When the recoil ejection of HfF from the surface of fluorinated m-HfO$_{2}$($\bar{1}$11) (18.3 F/nm²) (single trajectory, E$_{recoil}$ = 22.28 eV, HfF with its bridging ligands kicked collectively along the outward normal, 3 Hf–O + 3 Hf–F + 1 F–Hf bonds to the surface, Hf depth 2.23 Å below the top atom, cell area 1.31 nm², 0 K) is calculated with r2SCAN molecular dynamics, the potential energy change ΔV at 103.39 fs along the trajectory is 11.05 eV, the potential energy change ΔV at 127.19 fs along the trajectory is 12.67 eV, the potential energy change ΔV at 151.1 fs along the trajectory is 12.87 eV, the potential energy change ΔV at 179.19 fs along the trajectory is 13.31 eV, the potential energy change ΔV at 206.18 fs along the trajectory is 13.17 eV and the potential energy change ΔV at 233.1 fs along the trajectory is 12.54 eV.

When the recoil ejection of H from the surface of initially bare Si(100), with buckled dimers (p(2×2)), then modified (added HBr: 3.4 per nm²) (kick along the outward normal to the H atom, which has 1 H-Si bond to the surface and lies 0.62 Å below the highest atom, 1.18 nm² cell at 0 K, one trajectory after a recoil of 3.719 eV) is calculated with r2SCAN molecular dynamics, the potential energy change ΔV at 2.13 fs along the trajectory is 1.13 eV, the potential energy change ΔV at 4.96 fs along the trajectory is 2.54 eV, the potential energy change ΔV at 9.25 fs along the trajectory is 3.15 eV and the potential energy change ΔV at 15.35 fs along the trajectory is 3.39 eV.

When the recoil ejection of AlF from the surface of fluorinated α-Al2O3(0001), with 15.3 bridging F per nm², then modified (O replaced by 2 F: 2.9 per nm²) (1.37 nm² cell, 0 K, one simulation of a 6.767 eV kick along the outward normal to the whole AlF unit, which is anchored by 5 Al-F bonds and whose Al sits 1.35 Å below the top atom) is calculated with r2SCAN molecular dynamics (remark: may be off, as the trajectory didn't conserve energy well), the potential energy change ΔV at 9.86 fs along the trajectory is 1.09 eV, the potential energy change ΔV at 23.16 fs along the trajectory is 2.77 eV, the potential energy change ΔV at 38.45 fs along the trajectory is 3.18 eV, the potential energy change ΔV at 65.38 fs along the trajectory is 3.46 eV, the potential energy change ΔV at 101.28 fs along the trajectory is 4.14 eV and the potential energy change ΔV at 128.28 fs along the trajectory is 4.28 eV.